DFT results

Calculations on the reaction Ru(C2H5)Cp(CO)2* → Ru(C2H4)Cp(CO)2* + H* on Ru(10-15) with rev-vdW-DF2 (remark: this method missed its lab check) yield an E_a from the adsorbed reactant of 1.20 eV and a transition-state energy referenced to the vapour-phase reactant of -2.29 eV.

Calculations on MoO2(C2H5)Br* → MoO2Br* + C2H5* on Mo(110) with r2SCAN+rVV10//rev-vdW-DF2 (remark: the same calculation in rev-vdW-DF2 missed its lab check) yield an E_a from the adsorbed reactant of 0.62 eV.